Computed values

| formula | space group | functional | avg. Bader charge (Ba) [e] | avg. Bader charge (Ta) [e] | avg. Bader charge (F) [e] |
|---|---|---|---|---|---|
| BaF7Ta | #14 | r²SCAN | 1.76 | 3.29 | -0.72 |